HSE gives the Cr$_\text{Ga}$ defect in cubic Ga$_3$AlP$_4$ (P-43m) (ordered alloy) a distance from the Cr atom to its nearest neighbour, P (charge -2) of 2.41 Å and a displacement of the Cr atom from the lattice site (charge -2) of 0.00 Å.

HSE gives a Ge dangling bond (backed by two Ge and one O) near the interface of HfO2 on Ge(001) (0.4 Å into the Ge from interface 2, the lower (001) face of Ge against HfO2, total charge 0, reaction: among the atoms of Ge-H + HF, a step that breaks Ge-H, O-Hf, Hf-O, O-H and Hf-F and forms Ge-F, Hf-O and H-H) (remark: one path at one site in one model; a more direct path may be much lower; an end point may not be fully relaxed; may include a change elsewhere in the stack; more than one step, with one saddle converged; not checked against measurements) a reverse barrier of 0.26 eV.

harmonic transition-state theory on r²SCAN+rVV10//rev-vdW-DF2 gives the surface step CH$_2$CHCHCH* + O* → CH$_2$CHCCH* + OH* on the (100) face of iridium (remark: the same calculation in rev-vdW-DF2 missed its lab check on barriers) a log10 of the forward rate constant in s⁻¹ (200 °C, per site at unit coverages) of 0.2, a log10 of the forward rate constant in s⁻¹ (300 °C, per site at unit coverages) of 2.5, a log10 of the forward rate constant in s⁻¹ (400 °C, per site at unit coverages) of 4.1 and a log10 of the backward rate constant in s⁻¹ (300 °C, per site at unit coverages) of -1.7.

ωB97X-D3(BJ) gives the exchange reaction BBr$_3$(g) + Al(CH$_3$)$_2$Cl(g) → BBr$_2$Cl(g) + Al(CH$_3$)$_2$Br(g) a transition-state entropy at 298 K and 1 bar (relative to the separated reactants, singlet path, step 2 of 2) of -174.4 J/(mol K) and a zero-point contribution to the transition-state enthalpy (relative to the separated reactants, singlet path, step 2 of 2) of 2.6 kJ/mol.

rev-vdW-DF2 gives the band of the bend of CH bonded to two C and Ir (mixed with the rock of CH2 bonded to two C; the 7th highest in wavenumber of 8 such; one mode per cell) at the reacting site after the step O-H* + Ir(EtCp)(cod) → O-Ir(cod)* + EtCpH (cod = 1,5-cyclooctadiene) on alpha-cristobalite SiO$_2$ (101) surface carrying 4.9 × 10¹⁴ single silanols/cm² (in-plane cell area of 1.6 nm²) (remark: such values missed their lab check in r2SCAN+rVV10; the product may have lower forms) a harmonic wavenumber of 884 cm-1.

r²SCAN+rVV10 predicts that a vacuum-separated ZrO$_2$ (-111) slab containing 5 cation layers and constructed from the monoclinic structure (space group P21/c) (each face losing 4 O per 44 Å² and gaining 2 F for every O lost) (remark: not checked against measurements) has a change in ionisation energy from the bare film (from the bulk band edge, mean of both faces) of 2.36 eV.

r²SCAN predicts that the Ge$_\text{Cd}$ defect in CdTe (charge 0, atom: Cd with 4 Te at 2.84 Å, 4.7 Å from the defect) has a Bader charge of Cd (ground state) of 0.60 e and a change in the Bader charge of Cd (from the perfect crystal) of 0.00 e.

ωB97M-V on a saddle from the learned potential OrbMol-v2 predicts that the exchange reaction Ta(CH$_3$)$_3$Cl$_2$(g) + Zn(C$_2$H$_5$)$_2$(g) → Ta(C$_2$H$_5$)(CH$_3$)$_2$Cl$_2$(g) + Zn(C$_2$H$_5$)(CH$_3$)(g) (remark: not checked against measurements; DFT didn't confirm this saddle) has a transition-state electronic energy relative to the separated reactants (singlet path, step 1 of 2) of 18.2 kJ/mol.

HISS gives the Mg$_\text{Ga}$–V$_\text{Ga}$ complex in β-Ga$_2$O$_3$ (C2/m) (on Ga bonded to 4 O at 1.84 Å on average and Ga bonded to 6 O at 2.00 Å on average, magnetization 2 μB per cell at charge -2 and 1 μB per cell at charge -3, not the lowest-energy form at charge -3) (remark: the pair isn't bound at some charges; its two charges lie on unlike sites; such values missed their lab check) a vertical emission energy if radiative (electron capture at charge -2) of 0.65 eV and a vertical photoionization energy (electron release from charge -3) of 3.48 eV.

HSE predicts that V_C near the nitrided SiO$_2$/4H-SiC interface on the polar faces (6.4 Å into the 4H-SiC from interface 1, the Si face, (0001), of 4H-SiC against nitrided SiO2, at a site bonded to 4 Si) (remark: one site in one model) has a net spin moment (charge state 0) of 0.00 μB and a shortest distance across the vacancy, Si-Si (charge state 0) of 2.64 Å.

r²SCAN predicts that the 12 O atoms (those within 4 Å of the defect) at an O vacancy (charge +2; the missing O was bonded to 1 In and 3 Zn; nearest metals Zn at 1.9 Å, Zn at 2.4 Å, Zn at 2.4 Å, In at 2.6 Å and Zn at 3.1 Å) in amorphous In-Ga-Zn-O (In:Ga:Zn = 2:1:2) (remark: not checked against measurements; a learned potential made the glass; without the cell's charged background, about 0.2 eV higher per unit of positive charge) has a mean initial-state O 1s binding-energy shift (relative to the same atoms without the defect) of 0.21 eV.

r²SCAN gives an O atom (bonded to 1 In and 2 Zn; 3.78 Å from the defect) at two interstitial H from a split H2 (charge 0; as one H on metal and a hydroxyl; the metals nearest to either H are Zn at 1.6 Å, Zn at 2.4 Å, Zn at 2.4 Å, Zn at 2.5 Å and In at 2.6 Å) in amorphous indium-zinc oxide (1:2 In:Zn) (remark: such values missed their lab check; a learned potential made the glass) a quadrupole coupling C_Q of ¹⁷O of 4.58 MHz and a field-gradient asymmetry η of 0.16.

PBEsol on rescaled r²SCAN geometries gives a free-standing 1.68 nm thick (10-10) film of Pd2Si (P-62m) (21 atomic layers, both faces Pd-terminated and cut 0.34 Å above the next Si layer, 300 K, current along [1-210]) (remark: not checked against measurements) a ballistic conductance per width of 5.77 G₀/nm, a ballistic conductance per cross-sectional area of 0.267 ×10¹⁵ S/m², a ratio to the bulk's ballistic conductance per area of 0.758 and a ratio to the bulk's conductivity (at the same constant relaxation time) of 0.549.

HSE06 ΔSCF on r²SCAN+rVV10 geometries gives a C atom (bonded to H, 2 C and Hf) of intact adsorbed HfCp(NMe2)3 on hydroxyl-covered monoclinic HfO$_2$(001) with a bridging OH density of 7.6 × 10¹⁴ cm⁻² (adsorbate coverage of 0.95 per nm²) (remark: not checked against measurements; partly dissociated, with a bond stretched by over 18%; at best metastable, as a reacted form is lower) a core-level C 1s binding-energy shift (relative to C bonded to H, 2 C and Hf in gaseous HfCp(NMe2)3) of -1.36 eV.

PBEsol on HSE06 geometries predicts that the Fe$_\text{i}$ defect in GaAs (charge +1, spin 3/2, about C3v symmetry, nucleus: As with 4 Ga at 2.47 to 2.53 Å and 1 Fe at 2.78 Å, 2.78 Å from the atom with the most spin, mean of 3 alike) has a quadrupole coupling eQVzz/h of ⁷⁵As of 25.4 MHz and a net spin on the atom (in its Voronoi cell) of 0.032 electrons.

PBEsol ΔSCF on r²SCAN+rVV10 geometries gives an O atom (in HO4Ru; bonded to Ru, and to 2 Si of the surface) of reacted RuO4 (split into HO3Ru (with H from the slab, on Si) and O (on Si)) on (110) face of silicon whose topmost atoms each carry a single hydrogen atom (adsorbate coverage of 0.80 per nm²) (remark: not checked against measurements; other products may be lower) a core-level O 1s binding-energy shift (relative to O bonded to Ru in gaseous RuO4) of -3.48 eV.